Calculated properties

At the LAK on r2SCAN geometries level, a Ga atom (bonded to 4 O; 3.26 Å from the defect) at an O vacancy holding one H (charge -1; as H on metal; the missing O was bonded to 1 In, 1 Ga and 1 Zn; nearest metals Zn at 1.5 Å, Ga at 2.0 Å, In at 2.8 Å, In at 3.2 Å and Ga at 3.3 Å) in a-InGaZnO4 cooled at a rate of 270 × 10¹² K/s (remark: such values missed their lab check; a learned potential made the glass; it may ionize in a larger cell; metals trap two of the electrons, and in HSE06 such forms are almost never as stable as charge +1; the sign means little, as η is near 1) shows a C_Q(⁷¹Ga) of 9.4 MHz.